Simulation summary

With PBE0@PBE, we obtain for orthorhombic SnPbO2 (Pma2, #28) (+2% (001) biaxial strain, out-of-plane dimension fixed) (remark: doubtful: the k-points may have missed a band edge, or a crossing of bands) a theoretical band gap of 3.1 eV.